compound	system	theory	remark	result
amorphous In-Ga-Zn-O (In:Ga:Zn = 2:3:1)	In atom (neighbours O at 2.10, 2.10, 2.13, 2.21 and 2.33 Å; nearest metal In at 2.99 Å; 1.94 Å from the defect) at an O vacancy with one H 3.0 Å away (charge 0; as H on metal; the missing O was bonded to 2 In, 1 Ga and 1 Zn; the metals nearest to the vacant site are In at 1.9 Å, In at 2.0 Å, In at 2.6 Å, In at 2.9 Å and In at 3.4 Å)	HSE06 on r2SCAN geometries	not checked against measurements; a learned potential made the glass; the structure isn't a minimum in HSE06; this method's Ga and In couplings were 30 to 70% too small in two measured radicals; the isotropic part lacks core polarization; this form is never the stable one in HSE06	a_iso(¹¹⁵In) 948 MHz; weakest principal hyperfine coupling to the indium-115 nucleus 897 MHz; ¹¹⁵In A-tensor principal value (middle by absolute value) 899 MHz; ¹¹⁵In hyperfine coupling tensor principal component (largest in magnitude) 1049 MHz
amorphous In-Ga-Zn-O (In:Ga:Zn = 3:1:2)	In atom (neighbours O at 2.06, 2.10, 2.13, 2.13 and 2.17 Å; nearest metal Zn at 2.87 Å; 6.23 Å from the defect) at an O vacancy holding one H (charge 0; as H on metal; the missing O was bonded to 2 In and 1 Ga; nearest metals Ga at 1.8 Å, In at 2.4 Å, In at 2.5 Å, Ga at 3.1 Å and Zn at 3.2 Å)	r2SCAN meta-GGA	not checked against measurements; a learned potential made the glass; it may ionize in a larger cell; this method's Ga and In couplings were 30 to 70% too small in two measured radicals; the isotropic part lacks core polarization; this form is never the stable one in HSE06	a_iso(¹¹⁵In) 100 MHz; weakest principal hyperfine coupling to the indium-115 nucleus 97.0 MHz; ¹¹⁵In A-tensor principal value (middle by absolute value) 98.0 MHz; ¹¹⁵In hyperfine coupling tensor principal component (largest in magnitude) 104 MHz
amorphous In-Ga-Zn-O (In:Ga:Zn = 4:1:1)	In atom (neighbours O at 2.15, 2.16, 2.18, 2.26, 2.28 and 2.31 Å; nearest metal In at 3.14 Å; 2.4 Å from the defect) at an O vacancy with one H 4.2 Å away (charge 0; as H on metal; the missing O was bonded to 1 In and 2 Ga; the metals nearest to the vacant site are In at 1.9 Å, Zn at 2.0 Å, In at 2.4 Å, In at 2.5 Å and Ga at 3.4 Å)	r2SCAN meta-GGA	not checked against measurements; a learned potential made the glass; the structure isn't a minimum in HSE06; this method's Ga and In couplings were 30 to 70% too small in two measured radicals; the isotropic part lacks core polarization; this form is never the stable one in HSE06	a_iso(¹¹⁵In) -33.3 MHz; weakest principal hyperfine coupling to the indium-115 nucleus -32.0 MHz; ¹¹⁵In A-tensor principal value (middle by absolute value) -33.4 MHz; ¹¹⁵In hyperfine coupling tensor principal component (largest in magnitude) -34.4 MHz
amorphous indium-gallium oxide (1:2 In:Ga)	In atom (neighbours O at 2.03, 2.19, 2.32, 2.34 and 2.37 Å; nearest metal Ga at 3.19 Å; 1.83 Å from the defect) at an O vacancy (charge +1; the missing O was bonded to 1 In and 2 Ga; nearest metals Ga at 1.6 Å, In at 1.8 Å, Ga at 2.6 Å, Ga at 3.3 Å and In at 3.4 Å)	r2SCAN meta-GGA	not checked against measurements; a learned potential made the glass; this method's Ga and In couplings were 30 to 70% too small in two measured radicals; the isotropic part lacks core polarization; this form is never the stable one in HSE06	a_iso(¹¹⁵In) 1137 MHz; weakest principal hyperfine coupling to the indium-115 nucleus 1081 MHz; ¹¹⁵In A-tensor principal value (middle by absolute value) 1087 MHz; ¹¹⁵In hyperfine coupling tensor principal component (largest in magnitude) 1244 MHz
amorphous In-Zn oxide (In:Zn = 2:1)	In atom (neighbours O at 1.99, 2.07 and 2.10 Å; nearest metal In at 2.99 Å; 2.8 Å from the defect) at an O vacancy holding one H (charge 0; as H on metal; the missing O was bonded to 3 In; nearest metals In at 2.1 Å, In at 2.2 Å, In at 2.8 Å, In at 2.9 Å and In at 3.5 Å)	r2SCAN meta-GGA	not checked against measurements; a learned potential made the glass; the structure isn't a minimum in HSE06; this method's Ga and In couplings were 30 to 70% too small in two measured radicals; the isotropic part lacks core polarization; this form is never the stable one in HSE06	a_iso(¹¹⁵In) 1668 MHz; weakest principal hyperfine coupling to the indium-115 nucleus 1600 MHz; ¹¹⁵In A-tensor principal value (middle by absolute value) 1604 MHz; ¹¹⁵In hyperfine coupling tensor principal component (largest in magnitude) 1799 MHz
a-InGaZnO4 obtained at a quenching rate of 270 K ps⁻¹	In atom (neighbours O at 2.07, 2.08, 2.10, 2.20 and 2.26 Å; nearest metal Zn at 2.91 Å; 4.96 Å from the defect) at an O vacancy holding one H (charge 0; as H on metal; the missing O was bonded to 1 In and 3 Zn; nearest metals Zn at 1.9 Å, Zn at 2.1 Å, Zn at 2.3 Å, In at 2.5 Å and Ga at 3.7 Å)	LAK on r2SCAN geometries	not checked against measurements; a learned potential made the glass; the structure isn't a minimum in HSE06; the isotropic part lacks core polarization; this form is never the stable one in HSE06	a_iso(¹¹⁵In) 88.0 MHz; weakest principal hyperfine coupling to the indium-115 nucleus 81.0 MHz; ¹¹⁵In A-tensor principal value (middle by absolute value) 82.0 MHz; ¹¹⁵In hyperfine coupling tensor principal component (largest in magnitude) 102 MHz
amorphous In-Ga-Zn oxide (In:Ga:Zn = 1:3:6)	metal with the most spin at an O vacancy holding one H (charge 0; with one electron trapped on metals)	r2SCAN meta-GGA	not checked against measurements; a learned potential made the glass; this method's Ga and In couplings were 30 to 70% too small in two measured radicals; the isotropic part lacks core polarization; such forms are almost never the stable ones; most sites may ionize in a larger cell	¹¹⁵In isotropic hyperfine interaction, mean over 4 In sites 5262 MHz; lowest ¹¹⁵In Fermi contact hyperfine coupling over 4 sites where the metal in question is In 4137 MHz; maximum ¹¹⁵In a_iso across the 4 sites where that metal is indium 6538 MHz; scatter (1σ) of the isotropic ¹¹⁵In hyperfine coupling over 4 sites where that is In 1126 MHz
amorphous In-Zn oxide (In:Zn = 1:5)	In atom (neighbours O at 2.11, 2.12, 2.12, 2.22 and 2.25 Å; nearest metal Zn at 3.07 Å; 3.85 Å from the defect) at an O vacancy holding one H (charge 0; as H on metal; the missing O was bonded to 1 In and 3 Zn; nearest metals Zn at 1.7 Å, Zn at 2.0 Å, Zn at 2.2 Å, In at 2.7 Å and Zn at 3.2 Å)	HSE06 on r2SCAN geometries	not checked against measurements; a learned potential made the glass; this method's Ga and In couplings were 30 to 70% too small in two measured radicals; the isotropic part lacks core polarization	a_iso(¹¹⁵In) 52.7 MHz; weakest principal hyperfine coupling to the indium-115 nucleus 48.9 MHz; ¹¹⁵In A-tensor principal value (middle by absolute value) 49.1 MHz; ¹¹⁵In hyperfine coupling tensor principal component (largest in magnitude) 60.0 MHz
amorphous In-Zn oxide (In:Zn = 5:1)	In atom (neighbours O at 2.15, 2.15, 2.18, 2.18 and 2.39 Å; H at 1.96 Å; nearest metal Zn at 2.87 Å; 1.96 Å from the defect) at an O vacancy holding one H (charge 0; as H on metal; the missing O was bonded to 4 In; nearest metals In at 1.8 Å, In at 2.4 Å, In at 2.7 Å, In at 2.7 Å and Zn at 3.4 Å)	r2SCAN meta-GGA	not checked against measurements; a learned potential made the glass; it may ionize in a larger cell; this method's Ga and In couplings were 30 to 70% too small in two measured radicals; the isotropic part lacks core polarization; this form is never the stable one in HSE06	a_iso(¹¹⁵In) 52.3 MHz; weakest principal hyperfine coupling to the indium-115 nucleus 45.7 MHz; ¹¹⁵In A-tensor principal value (middle by absolute value) 46.9 MHz; ¹¹⁵In hyperfine coupling tensor principal component (largest in magnitude) 64.2 MHz
amorphous In-Ga-Zn-O (In:Ga:Zn = 3:1:1)	In atom (neighbours O at 2.05, 2.06, 2.11, 2.14 and 2.60 Å; nearest metal Ga at 3.09 Å; 2.29 Å from the defect) at an O vacancy with one H 2.9 Å away (charge 0; as H on metal; the missing O was bonded to 2 In, 1 Ga and 1 Zn; the metals nearest to the vacant site are Ga at 1.6 Å, In at 2.2 Å, In at 2.3 Å, Zn at 2.4 Å and Ga at 3.2 Å)	HSE06 on r2SCAN geometries	not checked against measurements; a learned potential made the glass; the structure isn't a minimum in HSE06; it may ionize in a larger cell; this method's Ga and In couplings were 30 to 70% too small in two measured radicals; the isotropic part lacks core polarization; this form is never the stable one in HSE06	a_iso(¹¹⁵In) 80.3 MHz; weakest principal hyperfine coupling to the indium-115 nucleus 74.0 MHz; ¹¹⁵In A-tensor principal value (middle by absolute value) 75.1 MHz; ¹¹⁵In hyperfine coupling tensor principal component (largest in magnitude) 91.8 MHz